Simulation summary

Compound & Symmetry & System & Method & Remark & Result \\
\hline
amorphous Ga-Zn-O with Ga:Zn = 5:1 & - & O atom (bonded to 2 Ga and 2 Zn; 3.75 Å from the defect) at an O vacancy with one H 2.4 Å away (charge -1; as H on metal; the missing O was bonded to 3 Ga; the metals nearest to the vacant site are Ga at 1.5 Å, Ga at 1.7 Å, Ga at 2.1 Å, Ga at 3.1 Å and Zn at 3.4 Å) & HSE06 on r2SCAN geometries & such values missed their lab check; a learned potential made the glass; metals trap two of the electrons; the sign means little, as η is near 1 & nuclear quadrupole coupling constant C_Q of ¹⁷O -2.94 MHz \\
O interstitial in 1:1:2 (In:Ga:Zn) amorphous In-Ga-Zn oxide & - & at a site where it rests at charge 0 as a peroxide ion, with O bonded to Zn at 1.97 Å, In at 2.17 Å, and O bonded to Zn at 2.06 Å, Zn at 2.06 Å, Zn at 2.41 Å & DFT (r2SCAN) & a learned potential made the glass; not checked against measurements, and a related check on crystals missed; the RPA puts such levels lower in energy; one site in one model & (0/-2) thermodynamic transition level below the conduction band edge 0.61 eV \\
amorphous SiBCN (hydrogen content 8 at.%, cell composition Si₂₈B₂₄N₅₄C₈H₁₀) & - & reaction B-N + CH3OH → B-OCH3 + H-N of one molecule with one B-N bond, selected typical bond: 1.43 Å, target B coordination: 2 N and 1 C, leaving N coordination: 2 B and 1 Si, angles to the bond at that N: 107°, 120° & PBE0-D3(BJ) on r2SCAN+rVV10 geometries & the same calculation in r2SCAN+rVV10 missed its lab check on reaction energies; the glass is a bond-switching model; other bonds change too; this glass's gap and easiest reactions may be those of defects; the attacked bond doesn't fully break & reaction energy ΔE referenced to the isolated molecule and the bare glass, negative if favorable -0.39 eV \\
a-InGaZnO (In:Ga:Zn = 2:1:2) & - & Ga atom (bonded to 4 O; to 5 O without the defect; 3.87 Å from the defect) at interstitial H (charge +1; as a hydroxyl; nearest metals Zn at 2.5 Å, In at 2.7 Å, Zn at 2.7 Å, In at 2.8 Å and In at 3.5 Å) & DFT (r2SCAN) & not checked against measurements; a learned potential made the glass; includes a lasting rearrangement of the glass; without the cell's charged background, about 0.2 eV higher per unit of positive charge; with the core hole its sign may differ & initial-state Ga 1s core-level binding energy shift relative to the Ga average in the defect-free film 0.17 eV; Ga 1s BE shift (initial state only, same atom, defective minus pristine) 0.21 eV \\
VN (vanadium nitride) & P6̄m2, no. 187 & N-site In, chemical potentials bounded by the elemental phases or spontaneous vacancy formation, competing compounds not considered & optB86b-vdW on r2SCAN geometries & not checked against measurements; a structure wasn't relaxed in its final electronic state & solution energy of In under V-rich conditions, relative to bulk In 10.52 eV; solution energy of In under N-rich conditions, relative to bulk In 13.26 eV \\
the gas-phase dissociation Co(CO)2(NO)(PMe3) → Co(CO)2(NO) + PMe3 & - & - & PBE0-D3(BJ)//ωB97X-D3(BJ) & not checked against measurements & bond dissociation energy (BDE) at 0 K 1.80 eV \\
Ti_Al at the Σ7 (321)[1̄11] STGB in CsCl-type NiAl & - & 3.26 at/nm² of solute & LAK + Landauer transport & the same calculation in r2SCAN missed its lab check on pure metals' clean boundaries; may not be converged & added area-specific resistance vs. the undoped boundary 0.335 fΩ m²; Sharvin-corrected specific resistance 1.13 fΩ m²; electron reflection coefficient R (mean) 54.0 %; areal Landauer conductance 0.4797 ×10¹⁵ S/m² \\
reaction MoO2(acac)2* + O* → MoO2(CH3C(O)CHC(CH2)O)(acac)* + OH* on Mo(321) & - & acac: acetylacetonate & rev-vdW-DF2 & this method puts whole depositions too far uphill & reaction energy relative to isolated adsorbed species, without coadsorbate interactions -0.70 eV \\
zinc-blende GaP & F-43m & interstitial Au & G₀W₀@r2SCAN + r2SCAN relaxation energies & a lower state may be missing; spin-orbit coupling matters here, and is left out; less sure for a partly filled d or f shell; a charge may not be stable; not converged with the cell's size; not checked against measurements & (+1/0) thermodynamic transition level above the valence band edge 1.63 eV; (0/-1) thermodynamic transition level above the valence band edge 1.63 eV \\
interstitial O near the a-HfO₂/a-SiO₂ interface & - & depth 1.0 Å in a-HfO₂ from interface 2, q = +2: 2 Hf and 1 O neighbours, q = -2: 2 Hf and 1 Si neighbours & DFT (r2SCAN) & one site in one model; the glass itself may hold the carrier; the defect moves or rebonds away from this site; the same calculation in HSE06 missed its lab check & defect level (+2/0) above E_V of a-HfO₂ 0.26 eV \\
acetic acid adsorbed on fluorinated wurtzite ZnO(0001), with 5.6 bridging F per nm² & - & coverage 0.92 per nm², reacted: split into C2H3O2 (on Zn) and H (on F), 1 O-H bond opened & RPBE-D3//r2SCAN+rVV10 & not checked against measurements; the slab has an unscreened polarization field; other products may be lower & E_ads for reactive adsorption from the gas phase (negative if exothermic) -1.53 eV \\
SiCl₃CH₃ adsorbed on the Co(0001) surface & - & - & rev-vdW-DF2 & - & adsorption-induced change in zero-point energy 0 eV; net atoms-in-molecules (AIM) charge of the adsorbate -0.04 e; ΔΦ (after minus before adsorption) at one adsorbate per 0.85 nm² -0.60 eV; highest harmonic wavenumber of the adsorbate 3036 cm⁻¹ \\
N on O's site near the interface of SiO2 on Si3N4 & - & 1.4 Å into the amorphous SiO2 from interface 2, at a site bonded to 2 Si & hybrid DFT (HSE06) & one site in one model; this method missed its lab check & isotropic N-14 hyperfine coupling constant of the atom with the largest spin density, charge state 0 27.8 MHz \\
wurtzite AlN & P63mc & Ge on Al's site next to Hf on Al's site, charge -1, spin 1/2, about Cs symmetry, nucleus: N with 3 Al at 1.86 to 1.89 Å and 1 Hf at 2.11 Å, 2.11 Å from the atom with the most spin, mean of 2 alike & r2SCAN on HSE06 geometries & in a test radical the isotropic part was over 25% off the all-electron value & isotropic hyperfine parameter A_iso of ¹⁴N 3.66 MHz; ¹⁴N dipolar HFCC A_dip (A∥ = A_iso + 2A_dip) 1.48 MHz \\
CHCHC adsorbed on Ru/Si-terminated CsCl-type RuSi(110) precovered with 14.4 Si per nm² & - & supercell area of 0.97 nm² & RPBE//rev-vdW-DF2 & the same calculation in rev-vdW-DF2 missed its lab check on clean surfaces & E_form using CH₄ gas and H₂ gas as references 4.62 eV; ΔE_ads relative to the clean surface (positive = weaker adsorption) -0.31 eV \\
a parallel bilayer of MgBr2 on SnSe2 in AbC AbC stacking & - & sites lettered from the bottom, anions in capitals, strained to a common lattice & rev-vdW-DF2 with spin-orbit coupling & not checked against measurements & valence band maximum at the Γ point with respect to the top-surface vacuum level -5.938 eV; proportion of the valence-band-edge state localised in layer 1 from the bottom 100 %; proportion of the valence-band-edge state localised in layer 2 from the bottom 0.00 %; E_CBM at M w.r.t. the vacuum above the top surface -5.274 eV; contribution of layer 1 from the bottom to the conduction band minimum 98 %; contribution of layer 2 from the bottom to the conduction band minimum 2 % \\